Simulation summary

Q: What does DFT (PBEsol) give for HfTiN₂O (I4mm)?
A: The softest optical mode frequency at q = 0 (negative if unstable) is 174.6 cm-1.

Q: What does r2SCAN meta-GGA give for orthorhombic barium disilicide (under biaxial strain of +1.6% in the (010) plane, other dimensions fixed)?
A: The softest optical mode frequency at q = 0 (negative if unstable) is 51.87 cm-1.

Q: What does DFT-LDA give for RbMgBi (P4/nmm) (-1.5% isotropic strain within the (110) plane)?
A: The softest optical mode frequency at q = 0 (negative if unstable) is 51.88 cm-1.

Q: What does r2SCAN meta-GGA give for K4AuHCl2 (P2/m)?
A: The softest optical mode frequency at q = 0 (negative if unstable) is 40.13 cm-1.

Task: estimate the DFT (PBEsol) result for Ag₃Cd₂BiO₆ (C2/m) (-2% isotropic strain within the (010) plane).
Answer: softest optical mode frequency at q = 0 (negative if unstable) 30.17 cm-1

Task: estimate the rev-vdW-DF2 result for arsenic oxychloride (P4/nmm).
Answer: softest optical mode frequency at q = 0 (negative if unstable) -145.9 cm-1

Task: estimate the DFT (PBEsol) result for rubidium hydrosulfide (I4/m) (at the lattice parameters of CsHS).
Answer: softest optical mode frequency at q = 0 (negative if unstable) 26.55 cm-1, relative permittivity ε_r (electronic contribution, averaged over directions) 3.288, n_∞ (orientational average) 1.813 and birefringence n_∥ − n_⊥ relative to the optic axis -0.058

Q: What does DFT (PBEsol) give for TaNi6Al (P4/mmm)?
A: The softest optical mode frequency at q = 0 (negative if unstable) is 144.5 cm-1.

Task: estimate the r2SCAN meta-GGA result for Tl2HgSiSe4 (I-42m) (+3.6% shear strain between [110] and [001]).
Answer: softest optical mode frequency at q = 0 (negative if unstable) 21.09 cm-1

Q: What does PET-OMat-S (machine-learned potential) give for HfPdNiCu (Pmmm)?
A: The softest optical mode frequency at q = 0 (negative if unstable) is 55.96 cm-1.

Q: What does HSE06 hybrid DFT give for Fe₂PtPd (P4/mmm) (+0.8% isotropic strain within the (001) plane)?
A: The softest optical mode frequency at q = 0 (negative if unstable) is 126.6 cm-1.

Q: What does MACE-MPA-0 (machine-learned potential) give for Ni₂AgSb (Fm-3m)?
A: The softest optical mode frequency at q = 0 (negative if unstable) is 111.4 cm-1.

Task: estimate the HSE06 hybrid DFT result for ordered Cd₀.₂Zn₀.₈O (R3m) (+1% isotropic strain within the (0001) plane).
Answer: softest optical mode frequency at q = 0 (negative if unstable) 43.71 cm-1

Task: estimate the r2SCAN meta-GGA result for PbSnTeSe (P2₁/m) (sheared by +3.6% between the [100] and [010] axes).
Answer: softest optical mode frequency at q = 0 (negative if unstable) -41.51 cm-1

Q: What does DFT (PBEsol) give for Al₂CTe (P-4m2)?
A: The softest optical mode frequency at q = 0 (negative if unstable) is 141.0 cm-1.

Q: What does r2SCAN meta-GGA give for ZrTiAg (I4mm) (uniaxial strain ∥ [100]: -1%)?
A: The softest optical mode frequency at q = 0 (negative if unstable) is 121.7 cm-1.

Task: estimate the HSE06+D3 result for Hf₂PtS₆ (P-3m1) (uniaxial strain ∥ [11-20]: +1%).
Answer: softest optical mode frequency at q = 0 (negative if unstable) 16.02 cm-1

Task: estimate the DFT (PBEsol) result for Na₂SiSO₆ (R3).
Answer: softest optical mode frequency at q = 0 (negative if unstable) 205.9 cm-1, relative permittivity ε_r (electronic contribution, averaged over directions) 3.008, n_∞ (orientational average) 1.734 and birefringence n_∥ − n_⊥ relative to the optic axis -0.152

Q: What does DFT (PBEsol) give for Zn2Sn2AsBiSb2 (C2)?
A: The softest optical mode frequency at q = 0 (negative if unstable) is 38.95 cm-1.

Task: estimate the DFT (PBEsol) result for CaMg₂NP (P4/mmm).
Answer: softest optical mode frequency at q = 0 (negative if unstable) -134.1 cm-1, strong-absorption onset (α = 10 μm⁻¹) 1.534 eV, optical reflectivity at a wavelength of 589 nm 33.34 %, 589 nm refractive index 3.602, k (589 nm) 0.659 and 193 nm refractive index 1.404

Q: What does DFT (PBEsol) give for RbSc₂Cl₇ (Cmmm)?
A: The softest optical mode frequency at q = 0 (negative if unstable) is 42.62 cm-1, the relative permittivity ε_r (electronic contribution, averaged over directions) is 3.792 and the n_∞ (orientational average) is 1.947.

Task: estimate the SevenNet-l3i5 (machine-learned potential) result for Cd₂OS (P3m1) (0.5 GPa).
Answer: softest optical mode frequency at q = 0 (negative if unstable) 42.37 cm-1

Task: estimate the PET-OMat-S (machine-learned potential) result for Ti2NiAl3 (P3m1).
Answer: softest optical mode frequency at q = 0 (negative if unstable) 69.65 cm-1

Q: What does r2SCAN meta-GGA give for MgZr3N (Pmmm) (at 8 GPa)?
A: The softest optical mode frequency at q = 0 (negative if unstable) is 137.8 cm-1.